First-principles data

hydroxyl-covered α-Al$_{2}$O$_{3}$(0001) surface bearing 15.3 bridging OH groups nm⁻², reaction O-AlMeCl* + H2O → O-AlCl(OH)* + CH4 (co-reactant's ligand exchange; following O-H* + AlMe2Cl → O-AlMeCl* + CH4; the grafted Al is bonded to one O and two OH of the surface), surface supercell of 1.37 nm² by r2SCAN+rVV10 -> q$_{B}$(reacting Al, TS) 2.56 e, q$_{B}$(reacting C, TS) -0.58 e, q$_{B}$(reacting O, TS) -1.29 e, q$_{B}$(reacting H, TS) 0.53 e